DFT results

* tetragonal (P42/nmc) Hf0.5Zr0.5O2 with Ga on 3.12% of the cation sites and F on 1.56% of the anion sites, stress-free, one quasi-random Zr16Hf15GaO63F cell: r2SCAN+rVV10 (remark: not checked against measurements) Hill bulk modulus 188 GPa, Hill shear modulus 61 GPa